Calculated properties

With rev-vdW-DF2, we obtain for Sb₄S₃ in R-3m (remark: without LO-TO splitting) a highest zone-center phonon of 250 cm⁻¹. With SevenNet-l3i5 (machine-learned potential), we obtain for ordered Tl₂Se₂.₅Te₀.₅ in I4/m (remark: without LO-TO splitting) a highest zone-center phonon of 134 cm⁻¹.